At the PBEsol on HSE06 geometries level, a defect pair of a substitutional strontium impurity at the zirconium site and a substitutional silicon impurity at the zirconium site in baddeleyite (ZrO2) (charge -1, spin 1/2, about C1 symmetry, nucleus: Zr with 7 O at 2.07 to 2.28 Å, 2.17 Å from the atom with the most spin) (remark: this charge is never the stable one; the sign means little, as η is near 1) shows a ⁹¹Zr quadrupole coupling constant CQ of 10.1 MHz.
At the r2SCAN on HSE06 geometries level, a defect pair of a substitutional tantalum impurity at the hafnium site and a substitutional nitrogen impurity at the oxygen site in ZrHfO4 in Pc (polar orthorhombic phase, Hf and Zr in alternate (001) planes, charge +1, spin 1/2, on the O site with 2 Hf and 1 Zr at a mean 2.11 Å, about C1 symmetry, nucleus: Zr with 6 O at 2.03 to 2.26 Å and 1 N at 2.28 Å, 2.28 Å from the atom with the most spin) (remark: not checked against measurements; this charge is never the stable one) shows a ⁹¹Zr quadrupole coupling constant CQ of -23.8 MHz.